Simulation summary

r²SCAN predicts that CaPb$_{2}$O$_{2}$Br$_{2}$ [#12] has a mass per unit volume of 6.17 g/cm3, a decomposition energy (negative if stable) of -15 meV atom⁻¹ and a cohesive energy of 4.09 eV per atom. r²SCAN gives Na$_{5}$SrGeSb$_{5}$(PO$_{4}$)$_{12}$ [#10] a net magnetization of 0.00 μB per atom. r²SCAN predicts that potassium gadolinium tin oxide (KGdSnO$_{4}$) [#113] (remark: the magnetic order is undecided) has a largest atomic magnetic moment of 6.83 μ_B, a spontaneous magnetization of 0.00 T and a magnetic energy difference ΔE = E$_{other}$ − E$_{FM}$ (lowest-energy other order) of -1 meV per magnetic atom. r2SCAN+U predicts that ordered CaHf$_{0.5}$Ti$_{0.5}$O$_{3}$ [#14] has a volume per atom of 11.9 Å3/atom. r²SCAN gives intermetallic KNiIn$_{4}$ [#63] a net magnetization of 0.00 μB per atom. r²SCAN predicts that copper rhenium oxide (Cu$_{2}$ReO$_{5}$) [#12] (remark: the magnetic order is undecided) has a net magnetization of 0.12 μB per atom. r²SCAN gives lanthanum hafnium fluoride (LaHfF$_{7}$) [#14] a volume per atom of 16.9 Å3/atom. r²SCAN gives the (111) surface of Er2Pt9Ga3 [C2/c] a specific surface energy of 1.65 J/m2.